Computed values

A (112̄0) slab of Ta₂BP (space group R3̄m, #166) (6.7 Å thick layer) was studied in r2SCAN+rVV10, where its average DOS within approximately ±0.2 eV of the Fermi level equals 0.463 states/eV per atom.
Within PBE, InAlN2 (space group P3m1) (remark: doubtful) is found to have an average high-frequency dielectric constant of 6.691 and a directionally averaged long-wavelength refractive index of 2.587.
Si_Ga in gallium(III) arsenide (GaAs) (space group P3̄m1, #164) (1-in-18 replacement) was studied in PET-MAD-S 1.6 (machine-learned potential), where its substitutional energy equals 0.51 eV.
The (100) surface of OsSnS (space group Pmn21) (6.1 Å film) was studied in PBE0@PBE (remark: doubtful: the step to a band edge, which was taken from another method's bands, may not hold here), where its calculated bandgap energy equals 1.15 eV.
The (110) surface of ZrTiGe2Si2 (space group F222) (4.4 Å film) was studied in PBE, where its work function equals 3.63 eV.
A (101̄0) slab of cobalt aluminide (CoAl) (space group R3̄m, #166) (3.9 Å thick layer) was studied in PBEsol, where its average DOS within approximately ±0.2 eV of the Fermi level equals 1.044 states/eV per atom, its electron spin polarization in an energy window around EF equals -48.30 % and its largest on-site spin moment equals 1.329 μ_B.
Within MACE-MPA-0 (machine-learned potential), a neutral C interstitial in wurtzite InN (space group P63mc) (36-atom cell, In-rich) is found to have a formation enthalpy of 2.58 eV.
Within PBE, a (1 0 0) slab of BVO (BiVO₄) (space group P4/nbm, #125) (11.2 Å thick layer) is found to have an ionization potential of 7.16 eV.
Within PBE, WNbO₄ (space group I4̄m2, #119) is found to have an average volume per atom of 11.4 A^3/atom.
Within r2SCAN, a 2D form of ZnSiCl₆ is found to have an ionization potential of 7.89 eV.
In4Al3GaO12 (space group R3) was studied in HSE06 (remark: doubtful: it includes the strain energy of another functional's geometry), where its energy of mixing ΔE_mix (reference states: InAlO₃ and InGaO₃, both in space group R3c) equals 3.718 meV atom⁻¹.
A (101̄0) slab of NiCo₂Si₆ (space group P3̄m1, #164) (9.8 Å thick layer) was studied in MACE-MPA-0 (machine-learned potential), where its E_surf equals 1.64 J/m².